{"formula": "SiC", "sg": "P-6m2", "xc": "rSCAN", "remark": "doubtful: it includes the strain energy of another functional's geometry", "energy relative to the Cm structure [meV/atom]": 650.5}
{"formula": "wurtzite zinc sulfide", "case": "B4-type starting model", "xc": "DFT (PBE)", "energy relative to the Cm structure [meV/atom]": 2.14}
{"formula": "CuAu-ordered GaAlN2", "sg": "P-4m2", "xc": "DFT (r2SCAN)", "remark": "doubtful: it includes the strain energy of another functional's geometry", "energy relative to the Cm structure [meV/atom]": 10.64}
{"formula": "SnSi2", "sg": "Fm-3m", "xc": "DFT-LDA", "remark": "doubtful: it includes the strain energy of another functional's geometry", "energy relative to the Cm structure [meV/atom]": 559.6}
{"formula": "PbSnS2", "sg": "Pmc21", "xc": "DFT-LDA", "remark": "doubtful: it includes the strain energy of another functional's geometry", "energy relative to the Cm structure [meV/atom]": -10.64}
{"formula": "wurtzite SiGe", "sg": "P63mc", "xc": "DFT (r2SCAN)", "energy relative to the Cm structure [meV/atom]": 5.14}
{"formula": "ordered CdSe0.25Te0.75", "sg": "Pmm2", "xc": "DFT-LDA", "energy relative to the Cm structure [meV/atom]": -6.75}
{"formula": "ordered ZnS0.5Se0.5", "sg": "P-4m2", "xc": "revPBE+D3(BJ)", "energy relative to the Cm structure [meV/atom]": 2.91}